Crystal; Space group; System; Method; Remark; Result
one Ag interstitial in porous carbon-doped oxide (SiCOH) with a methyl-to-Si ratio of 2/3; -; charge +1, mean over cells; r2SCAN; the glass is a bond-switching model; "q_Bader(Ag) at the migration saddle 0.77 e; M_tot (migration transition state) 0.0 μB; distance between Ag and the closest neighboring atom in the activated state of migration 2.35 angstrom; distortion energy of the amorphous matrix at the saddle point for migration 0.50 eV"
Ag interstitial in a-HfO₂; -; charge 0, mean over cells' lowest sites; r2SCAN; "a learned potential made the glass; an electronic state is unsure"; "electrons lost by Ag according to Bader charge analysis 0.17 e; M_tot 1 μB"
added Ag atom in a-SiBCN (8% H); -; charge +1, mean over cells; r2SCAN; the glass is a bond-switching model; "q_Bader(Ag) at the migration saddle 0.59 e; M_tot (migration transition state) 0.0 μB; distance between Ag and the closest neighboring atom in the activated state of migration 2.26 angstrom; distortion energy of the amorphous matrix at the saddle point for migration 0.48 eV"
VN (vanadium nitride); P-6m2, no. 187; Ag diffusion by exchange with a vacancy, on V's site, paired with a vacancy of V; r2SCAN; a structure wasn't relaxed in its final electronic state; "q_Bader(Ag) at the transition state 0.52 e; m_Ag at the TS 0.02 μB; transition-state relaxation volume 7.3 Å^3; shortest Ag–N separation in the transition-state geometry 2.18 angstrom; shortest Ag–V separation in the transition-state geometry 2.62 angstrom"
NbN; P-6m2; Ag on Nb's site; r2SCAN; -; "QTAIM atomic charge q(Ag) 0.30 e; Ag site moment, m(Ag) 0 μB; relaxation volume ΔV_rel 2.0 Å^3; shortest Ag-N interatomic distance 2.39 angstrom; shortest Ag-Nb interatomic distance 2.81 angstrom"